Computed values

* dirhodium trioxide(II): HSE06 K_HSE06 271 GPa, HSE06 shear modulus G 141 GPa, HSE06 Young's modulus 361 GPa
* SrRuS₂ [#166]: HSE06 K_HSE06 103 GPa, HSE06 shear modulus G 68 GPa, HSE06 Young's modulus 167 GPa
* ZnSc2Ga2O7 [R3m]: HSE06 K_HSE06 192 GPa, HSE06 shear modulus G 79 GPa, HSE06 Young's modulus 209 GPa
* Lu₂O₂S (lutetium oxysulphide) [#164]: HSE06 K_HSE06 133 GPa, HSE06 shear modulus G 75 GPa, HSE06 Young's modulus 189 GPa
* WB₂P₄ [#186]: HSE06 K_HSE06 171 GPa, HSE06 shear modulus G 139 GPa, HSE06 Young's modulus 329 GPa